Calculated properties

gallium antimonide (space group Immm, #71) was studied in PET-OMat-S (machine-learned potential), where its bulk modulus K equals 48 GPa. When GaSb (4-coordinated, F-43m) is measured, the bulk modulus is 56.1 GPa. marcasite ruthenium diphosphide was studied in r²SCAN, where its bulk modulus K equals 201 GPa. Within LDA, titanium nitride (space group Fm-3m, #225) (on the lattice of ScN) is found to have a bulk modulus K of 134 GPa. In the lab, unstrained TiN (cubic, Fm-3m) shows a bulk modulus of 325 GPa. Within SevenNet-0 (machine-learned potential), Lu3ZrS4 (space group Pm-3m, #221) is found to have a bulk modulus K of 122 GPa. Ga3Al3N5P (space group Cm, #8) was studied in MACE-MPA-0 (machine-learned potential), where its bulk modulus K equals 135 GPa. Within MACE-MPA-0 (machine-learned potential), Cs2Sr2Cl3Br3 (space group P-4m2) is found to have a bulk modulus K of 19 GPa. MgCu4S5 (space group I-4, #82) was studied in PET-MAD-S 1.6 (machine-learned potential), where its bulk modulus K equals 83 GPa. ordered AlP0.6As0.4 (space group R3m, #160) was studied in MACE-MPA-0 (machine-learned potential), where its bulk modulus K equals 91 GPa. ordered Cd0.75Zn0.25Te (space group Pm, #6) was studied in PET-MAD-S 1.6 (machine-learned potential), where its bulk modulus K equals 40 GPa. Within PET-OMat-S (machine-learned potential), Sr2MoTiO6 (space group P4/mmm, #123) is found to have a bulk modulus K of 157 GPa. gallium oxide (space group R-3, #148) was studied in PBE, where its bulk modulus K equals 160 GPa. As measured, Ga2O3 (β, C2/m) has a bulk modulus of 185 GPa (single crystal). Within r²SCAN, Li2F (space group P-3m1, #164) is found to have a bulk modulus K of 34 GPa. Zr4MgGeC2 (space group P-6m2, #187) was studied in PET-MAD-S 1.6 (machine-learned potential), where its bulk modulus K equals 96 GPa. Nb4CN3 (space group Pm-3m) was studied in PBE, where its bulk modulus K equals 308 GPa. Within rev-vdW-DF2, rhombohedral graphite (C) (space group R-3m) (started as C2/m) is found to have a bulk modulus K of 159 GPa. Experiment gives C (diamond, Fd-3m) a bulk modulus of 442 GPa. InBN2 (space group P-4m2, #115) was studied in PET-OMat-S (machine-learned potential), where its bulk modulus K equals 199 GPa.